Computed values

* SnSSe (space group Pm): rev-vdW-DF2 ΔE_f -0.42 eV per atom
* PbZn₄Se₅ (space group I4̄m2): MS2 (remark: doubtful: it includes the strain energy of another functional's geometry) ΔE_f -0.53 eV per atom
* Ti₃Co₃Ge₂Si (space group P6̄2m): AM05 (remark: doubtful: it includes the strain energy of another functional's geometry) ΔE_f -0.74 eV per atom
* In₃AlN₃As (space group Pm): PET-OMat-S+D3(BJ) (machine-learned potential) ΔE_f -0.23 eV per atom